Calculated properties

At the r²SCAN+rVV10 level, the reaction O-H* + Zn(acac)2 → O-Zn(acac)* + Hacac (first ligand exchange) on hydroxylated wz-ZnO(0001) with 5.6 bridging OH per nm² (lateral cell area of 1.08 nm²) (remark: not checked against measurements; a bond of the adsorbed molecule has already changed; the polar slab has an unscreened field) shows an E_ads before reaction (negative = bound) of -2.28 eV.
At the rev-vdW-DF2//r²SCAN+rVV10 level, the reaction N2H4(g) → N2H3* + H* (dissociative adsorption; N2H3 goes to the Al atom and H to the N atom) at two top atoms that face each other across a trough (bare Al and bare N) on adsorbate-free AlN(101̄0) (lateral cell size 1.23 nm²) (remark: not checked against measurements) shows an adsorption energy E_ads of the reactant (negative = exothermic) of -2.62 eV and a final-state energy referenced to the separated reactants of -3.17 eV.
At the HSE06-D3(BJ)//r²SCAN+rVV10 level, the etch step (*Ge)SiH2F + HCl(g) → *GeH + SiH2ClF(g) (HCl breaking the last Si-Ge back bond) on H-terminated Ge(111) (one H per surface Ge atom) (1.25 nm² slab model) (remark: not checked against measurements) shows an adsorption energy E_ads before reaction (negative = exothermic) of -0.25 eV, a ΔE (separated reactants → separated products) of -0.51 eV, an energy change on forming the adsorbed products from the separated reactants of -0.78 eV and an E_des of the gaseous product of 0.27 eV.
At the RPBE//r²SCAN+rVV10 level, the etch step *AlCl2 + HCl(g) → *AlCl2-Cl + H (on 1 Cl) (HCl splitting its H-Cl bond; once the site has reacted with 2 HCl) on adsorbate-free (11̄02) surface of alpha-phase Al₂O₃ (1.22 nm² slab model) (remark: not checked against measurements) shows an adsorption energy E_ads before reaction (negative = exothermic) of -0.19 eV.
At the rev-vdW-DF2//r²SCAN+rVV10 level, the reaction Ga-O-H* + LaCp3 → Ga-O-La(C5H5)2* + CpH (next cycle's ligand exchange; following O-H* + GaMe3 → O-GaMe2* + CH4 and then O-GaMe2* + H2O → O-GaMe(OH)* + CH4 and then O-GaMe(OH)* + H2O → O-Ga(OH)2* + CH4; the grafted Ga is bonded to one O and one OH of the surface) on α-cristobalite SiO2(101) with 4.9 single silanols per nm² (1.63 nm² cell) (remark: not checked against measurements; the reference surface relaxed to a lower form; the starting fragment isn't quite the equation's) shows an adsorption energy E_ads of the reactant (negative = exothermic) of -1.33 eV, a ΔE_rxn (separated reactants → separated products) of -0.72 eV, a pre-desorption reaction energy E_rxn (vs. separated reactants) of -1.52 eV and an energy of desorption of the volatile reaction product of 0.80 eV.
At the rev-vdW-DF2//r²SCAN+rVV10 level, the ligand transfer F* + Si(CH3)4 → CH3* + SiF(CH3)3, which hands CH3 to a top In atom (originally bonded to 3 O and 3 F) on fluorinated bixbyite In₂O₃(111), F areal density 3.4 × 10¹⁴ cm⁻² (A = 1.78 nm² per surface cell) (remark: not checked against measurements; the reagent may bind far more strongly at the surface's O) shows an E_ads before reaction (negative = bound) of -0.29 eV.
At the HSE06-D3(BJ)//r²SCAN+rVV10 with a ωB97M-V cluster correction level, the reaction N-Al(NH2)(OiPr)* + NH3 → N-Al(NH2)2* + iPrOH (co-reactant's ligand exchange; following N-H* + AlMe2(OiPr) → N-AlMe(OiPr)* + CH4 and then N-AlMe(OiPr)* + NH3 → N-Al(NH2)(OiPr)* + CH4; the grafted Al is bonded to one N and two NH2 of the surface) on β-Si₃N₄(0001) with NH₂ at 6.0 × 10¹⁴ cm⁻² and NH at 6.0 × 10¹⁴ cm⁻² (lateral cell size 1.50 nm²) (remark: not checked against measurements; includes a rearrangement of the surface; other bonds change too) shows an adsorption energy E_ads of the reactant (negative = exothermic) of -0.48 eV.
According to r²SCAN+rVV10, the reaction H2Se(g) → SeH* + H* (dissociative adsorption; SeH goes to the Ga atom and H to the Sb atom) at two bonded surface atoms (bare Ga and bare Sb) on clean (110)-oriented GaSb surface (lateral cell area of 1.58 nm²) (remark: not checked against measurements) has an E_ads before reaction (negative = bound) of -0.82 eV and a product energy referenced to the separated reactants of -0.96 eV.
According to HSE06-D3(BJ)//r²SCAN+rVV10 with a ωB97M-V cluster correction, the reaction Si-H* + InCp → Si-In* + CpH (ligand exchange on a hydrogen-ended surface) on Si(100)-(2×1), with one H on each dimer atom (1.18 nm² cell) (remark: not checked against measurements) has an adsorption energy E_ads of the reactant (negative = exothermic) of -0.39 eV, a ΔE_rxn (separated reactants → separated products) of 0.71 eV, a pre-desorption reaction energy E_rxn (vs. separated reactants) of 0.19 eV and an energy of desorption of the volatile reaction product of 0.52 eV.
According to ωB97M-V//r²SCAN+rVV10, the reaction In(CH3)3(g) → In(CH3)2* + CH3* (dissociative adsorption; In(CH3)2 goes to the As atom and CH3 to the Ga atom) at two bonded surface atoms (bare Ga and bare As) on clean (110)-oriented GaAs surface (lateral cell area of 1.35 nm²) (remark: not checked against measurements) has an E_ads before reaction (negative = bound) of -1.11 eV and a product energy referenced to the separated reactants of -1.85 eV.
At the RPBE//r²SCAN+rVV10 level, the etch step *TiF + HF(g) → *TiF-F + H (on 1 O) (HF splitting its H-F bond) on rutile TiO₂(110) after surface fluorination to a terminal F coverage of 5.2/nm² and a bridging F coverage of 5.2/nm² (A = 1.15 nm² per surface cell) (remark: not checked against measurements; sensitive to the slab's thickness; the surface is metastable, as it has a lower form) shows an E_ads before reaction (negative = bound) of 0.04 eV and an energy of reaction, separated reactants to product of 0.96 eV.
According to ωB97M-V//r²SCAN+rVV10, the ligand transfer O* + SiF4 → O-SiF3* + F*, which hands F to a top Zr atom (originally bonded to 6 O) on m-ZrO₂(1̄11), clean surface (A = 1.33 nm² per surface cell) (remark: not checked against measurements) has an E_ads before reaction (negative = bound) of -2.09 eV and an energy of reaction, separated reactants to product of -2.20 eV.
At the RPBE//r²SCAN+rVV10 level, the etch step *GaCl + Cl2(g) → *GaCl-Cl + Cl (on 1 N), where Cl is shared with Ga (Cl2 splitting its Cl-Cl bond; once the site has reacted with 1 Cl2) on unpassivated GaN(101̄0) surface (A = 0.99 nm² per surface cell) (remark: not checked against measurements) shows an E_ads before reaction (negative = bound) of -0.23 eV.
At the r²SCAN+rVV10 level, the etch step F2(g) → F (on a further Ge) + F (on its neighbour Ge and a further Ge), with the surface's Ge-Ge parted (the first reaction of F2 near the Si-Ge back bond of (*Ge)2SiF2; once the site has reacted with 1 F2) on Si₀.₅Ge₀.₅(100)(2×1) with one F per dimer atom (near the site: one Ge atom starts bonded to Si at 2.37, Ge at 2.43, Ge at 2.44, Ge at 2.44 Å, 1.22 nm² cell) (remark: not checked against measurements; one random arrangement of the alloy) shows an E_ads before reaction (negative = bound) of -0.23 eV and an energy of reaction, separated reactants to product of -4.68 eV.
At the r²SCAN+rVV10 level, the reaction Ti(NMe2)4 → Ti(NMe2)3* + NMe2* (dissociative adsorption) on bare Nb(110) surface (lateral cell area of 1.23 nm²) (remark: not checked against measurements; its electronic state is in doubt) shows an E_ads before reaction (negative = bound) of -3.04 eV.
According to r²SCAN+rVV10, the ligand transfer F* + SiCl3(CH3) → Cl* + SiFCl2(CH3), which hands Cl to a top Sc atom (originally bonded to 5 F) on ScF3(100) at its fivefold site (1.62 nm² cell) (remark: not checked against measurements) has an E_ads before reaction (negative = bound) of -0.82 eV, a ΔE_rxn (separated reactants → separated products) of -0.48 eV, an energy of the adsorbed product state with respect to the separated reactants of -1.01 eV and an energy to desorb the gaseous product of 0.53 eV.
According to ωB97M-V//r²SCAN+rVV10 with a CCSD(T) cluster correction, the reaction SiH2Cl2(g) + Cl* → H* + SiHCl3(g) (exchange with a surface group; the two bonds swap partners) at a surface Sn atom next to Ge on Ge(001)-2x1:Cl (lateral cell area of 2.56 nm²) (remark: not checked against measurements) has an E_ads before reaction (negative = bound) of -0.31 eV, a ΔE_rxn from the separated reactants to the separated products of -0.18 eV, a pre-desorption reaction energy, from separated reactants to adsorbed products of -0.53 eV and a desorption energy of the volatile product of 0.36 eV.
According to HSE06-D3(BJ)//r²SCAN+rVV10, the reaction Si2H6(g) → SiH3* + SiH3* (dissociative adsorption) at two neighbouring top atoms (bare C and bare C) on otherwise H-terminated 4H-SiC(0001̄) (lateral cell area of 0.98 nm²) (remark: not checked against measurements) has an E_ads before reaction (negative = bound) of -0.56 eV and a product energy referenced to the separated reactants of -4.94 eV.
At the RPBE//r²SCAN+rVV10 level, the reaction N2H4(g) → NH2* + NH2* (dissociative adsorption; NH2 goes to the In adatom and NH2 to the N rest atom) at an adatom and the nearest rest atom (bare In and bare N) on clean InN(000-1)-2×2 with In adatoms (1.30 nm² cell) (remark: not checked against measurements) shows an E_ads before reaction (negative = bound) of -0.74 eV and a product energy referenced to the separated reactants of -1.75 eV.